We ran DD-RSH-CAM on W on Al's site in Al7BN8 (Cm) (an ordered alloy, on the 4b site with 4 N neighbours at a mean 1.90 Å) and found that its r_min(W–N), charge state q = +3 is 1.80 Å, its W dopant offset from the lattice site at q = +3 is 0.14 Å, its r_min(W–N), charge state q = +2 is 1.80 Å, its W dopant offset from the lattice site at q = +2 is 0.16 Å, its r_min(W–N), charge state q = +1 is 1.92 Å and its W dopant offset from the lattice site at q = +1 is 0.20 Å.